Calculated properties

At the DFT-LDA level, tetragonal ordered SnS0.5Se0.5 [P4/nmm, No. 129] (using the Pb2SSe cell parameters) (remark: doubtful: the k-points may have missed a band edge, or a crossing of bands) shows a theoretical bandgap energy of 0.35 eV.
According to GW (G₀W₀@PBE), tetragonal ordered Sn0.25Si0.75 [P-4m2, No. 115] (+2.25% axial strain along [110] at fixed cross-section) has a theoretical E_g^dir of 0.774 eV.
According to WC, CoWP [Pnma] (+1.2% shear strain between [010] and [001]) has a density of electronic states g(E) within roughly 0.4 eV on either side of the Fermi level of 0.626 states/eV per atom, an E_strain of 0.665 meV per atom and a shear stress τ of 1.461 GPa.
At the GGA-PBE level, rhombohedral ScVC2 [R-3m, No. 166] (ε_biax = -1.2% in the (10-10) plane) shows a lattice constant a of 3.077 Å, a c-axis length of 15.23 Å, a density of 4.833 g/cc, an avg. NN distance r_NN of 2.133 Å, a smallest first-neighbour distance of vanadium of 2.091 Å and a maximum first-shell V–neighbour separation r_max of 2.111 Å.
At the MACE-MPA-0 (machine-learned potential) level, InGaAl2P4 [R3m] (+1.5% biaxial strain in the (10-10) plane) shows an atomic volume of 22.6 A^3/atom.
At the SevenNet-l3i5 (machine-learned potential) level, rhombohedral La2YAlO6 [R-3, No. 148] shows an elastic tensor component C44 of 42.90 GPa, a ν_H of 0.336, a longitudinal wave velocity of the polycrystalline aggregate of 5.898 km s⁻¹, a v_t (polycrystal) of 2.935 km s⁻¹ and an elastic Debye temperature θ_D of 413.2 K.
According to GGA-PBE, HfTiVN3 [C2/m] has a density of electronic states g(E) within roughly 0.4 eV on either side of the Fermi level of 0.508 states/eV per atom, a spin polarization P close to the Fermi level of 8.71 % and a ΔE vs. Imm2 order of 0.296 meV per atom.
At the HSE level, HfWO5 [C2] shows a theoretical bandgap energy of 3.73 eV.
According to GGA-PBEsol, orthorhombic PtNi3Ge4 [Pmc2_1, No. 26] (remark: doubtful: it includes the strain energy of another functional's geometry) has a formation energy from the elements of -0.40 eV atom⁻¹.
According to PET-OMat-S (machine-learned potential), monoclinic RuCo2NiSi8 [Cm, No. 8] has a formation energy from the elements of -0.39 eV atom⁻¹.
At the MACE-MPA-0 (machine-learned potential) level, cubic Ni2AuSn [Fm-3m, No. 225] shows an atomic volume of 14.8 A^3/atom.
At the rSCAN level, cubic ScAl [Fd-3m, No. 227] shows an atomic volume of 19.3 A^3/atom.